Within DFT-HSE06, the neutral copper interstitial (Cuᵢ) in Zn₂Cr₃AlSe₈ (#166) (28-atom supercell, elemental reference states) (remark: doubtful: it includes the strain energy of another functional's geometry) is found to have a formation energy of 1.44 eV. Within DFT-r2SCAN, a neutral Al vacancy (14-fold site) in YAg4Al8 (C2/m) (26-atom cell, from the pure elements) is found to have a formation energy of 0.43 eV. Within PET-OMat-S (machine-learned potential), neutral interstitial sodium (Naᵢ) in RbNaPtF₆ (#149) (27-atom supercell, elemental reference states) is found to have a formation energy of -2.47 eV. A neutral vacant calcium site (Va(Ca)) in CaIn₃ (#194) (calcium-rich, 24 atoms/cell) was studied in PET-MAD-S 1.6 (machine-learned potential), where its formation energy equals 1.80 eV. Within TM, a neutral vacant silicon site (Va(Si)) (site 4 of 6) in SnSi₃C (#8) (30-atom supercell, elemental reference states) (remark: doubtful: it includes the strain energy of another functional's geometry) is found to have a formation energy of -0.97 eV. A neutral cadmium antisite on the tellurium site (Cd(Te)) in Cd₃S₂Te (#156) (24-atom supercell, elemental reference states) was studied in DFT-PBEsol, where its formation energy equals 2.53 eV. A neutral vacant copper site (Va(Cu)) (next to 9 Cu and 4 Pt) in PtAgCu₃ (#107) (45-atom supercell, elemental reference states) was studied in r2SCAN+D3(BJ), where its formation energy equals 1.20 eV. A neutral Te vacancy (site 2 of 3) in W2Mo2S5Te3 (P3m1) (48-atom cell, from the pure elements) was studied in DFT-HSE06 (remark: doubtful: it includes the strain energy of another functional's geometry), where its formation energy equals 1.98 eV. Neutral interstitial hafnium (Hfᵢ) in HfPd₉Bi₂ (#123) (24-atom supercell, elemental reference states) was studied in DFT-HSE06 (remark: doubtful: it includes the strain energy of another functional's geometry), where its formation energy equals 5.58 eV. Within optPBE-vdW, the neutral hydrogen interstitial (Hᵢ) in Cu₆InSi (#25) (32-atom supercell, elemental reference states) (remark: doubtful: it includes the strain energy of another functional's geometry) is found to have a formation energy of 0.98 eV. A neutral Ti vacancy in TiRh4Zn2Al (P4/mmm) (32-atom cell, from the pure elements) was studied in DFT-PBEsol, where its formation energy equals 4.53 eV. A neutral P vacancy (site 2 of 2) in Sc5ZrP6 (C2/m) (36-atom cell, from the pure elements) was studied in DFT-HSE06 (remark: doubtful: it includes the strain energy of another functional's geometry), where its formation energy equals 3.45 eV. Within DFT-PBEsol, a neutral O interstitial in SrAg4Ge2 (P2/m) (28-atom cell, from the pure elements) is found to have a formation energy of -1.61 eV. A neutral gallium antisite on the zinc site (Ga(Zn)) in Sc₃ZnGa₂ (#123) (24-atom supercell, elemental reference states) was studied in rVV10 (remark: doubtful: it includes the strain energy of another functional's geometry), where its formation energy equals -0.36 eV. A neutral vacant copper site (Va(Cu)) (site 2 of 3) in Sr₂Cu₄AsSb₃ (#115) (30-atom supercell, elemental reference states) was studied in vdW-DF-cx (remark: doubtful: it includes the strain energy of another functional's geometry), where its formation energy equals 0.30 eV. The neutral carbon interstitial (Cᵢ) in CaPt₂AlSi (#129) (30-atom supercell, elemental reference states) was studied in SOGGA (remark: doubtful: it includes the strain energy of another functional's geometry), where its formation energy equals 1.94 eV. Within DFT-PBEsol, a neutral hafnium antisite on the zinc site (Hf(Zn)) in Hf₄ZnInN₂ (#187) (32-atom supercell, elemental reference states) is found to have a formation energy of 1.06 eV. A neutral Ru-on-Ta antisite in TaRu5 (C2/c) (36-atom cell, Ru-rich) was studied in DFT-r2SCAN, where its formation energy equals 0.38 eV. Within DFT-HSE06, a neutral Al vacancy (2-fold site) in CoAl3 (P42/mnm) (32-atom cell, Al-rich) (remark: doubtful: it includes the strain energy of another functional's geometry) is found to have a formation energy of 1.38 eV. Within optB88-vdW, a neutral vacant ruthenium site (Va(Ru)) in La₂Ru₂GeSi (#99) (24-atom supercell, elemental reference states) (remark: doubtful: it includes the strain energy of another functional's geometry) is found to have a formation energy of 1.49 eV. Neutral interstitial calcium (Caᵢ) in Ca₂Rh₃AlSi₄ (#115) (30-atom supercell, elemental reference states) was studied in DFT (LDA) (remark: doubtful: it includes the strain energy of another functional's geometry), where its formation energy equals 2.13 eV. Within MS0, neutral interstitial zinc (Znᵢ) in Pt₂Zn₃Sn₂ (#194) (42-atom supercell, elemental reference states) (remark: doubtful: it includes the strain energy of another functional's geometry) is found to have a formation energy of 1.21 eV. Within mBEEF, a neutral vacant phosphorus site (Va(P)) (site 4 of 4) in In₅Ga₂P₄As₃ (#8) (42-atom supercell, elemental reference states) (remark: doubtful: it includes the strain energy of another functional's geometry) is found to have a formation energy of 3.01 eV. A neutral Zr vacancy (site 2 of 2) in Zr3TiN4 (P-1) (32-atom cell, from the pure elements) was studied in DFT-PBEsol (remark: doubtful: it relaxed to a cell whose proportions differ from the given one's by over 8%), where its formation energy equals 3.14 eV. Neutral interstitial phosphorus (Pᵢ) in In₂Al₃P₄Sb (#8) (30-atom supercell, elemental reference states) was studied in DFT-HSE06 (remark: doubtful: it includes the strain energy of another functional's geometry), where its formation energy equals 2.68 eV. Within DFT-HSE06, a neutral vacant silicon site (Va(Si)) (next to 1 Ge and 3 Si) in Si₂GeSn (#40) (32-atom supercell, elemental reference states) (remark: doubtful: it includes the strain energy of another functional's geometry) is found to have a formation energy of -0.01 eV. The neutral oxygen interstitial (Oᵢ) in In₃N₂P (#9) (36-atom supercell, elemental reference states) was studied in DFT-PBEsol, where its formation energy equals -1.12 eV. Within PET-OMAD-S (machine-learned potential), neutral interstitial antimony (Sbᵢ) in Ti₂SbTe₂ (#166) (35-atom supercell, elemental reference states) (remark: doubtful: it includes the strain energy of another functional's geometry) is found to have a formation energy of 1.61 eV. Within r2SCAN+SOC, a neutral In vacancy (5-fold site) in CaPt2In7 (I4/mmm) (30-atom cell, from the pure elements) (remark: doubtful: it includes the strain energy of another functional's geometry) is found to have a formation energy of 1.27 eV. A neutral vacant sulfur site (Va(S)) (next to 1 Cd and 3 Zn) in Cd₂Zn₃S₂Te₃ (#160) (30-atom supercell, elemental reference states) was studied in DFT-HSE06, where its formation energy equals 2.62 eV. Within PET-OMat-S (machine-learned potential), a neutral vacant molybdenum site (Va(Mo)) (site 4 of 4) in Mo₂SSe₃ (#25) (48-atom supercell, elemental reference states) (remark: doubtful: it includes the strain energy of another functional's geometry) is found to have a formation energy of 4.76 eV. Within DFT-r2SCAN, a neutral Pb-on-Se antisite (site 2 of 3) in Na2PbGeSe4 (Cm) (32-atom cell, from the pure elements) is found to have a formation energy of 2.52 eV.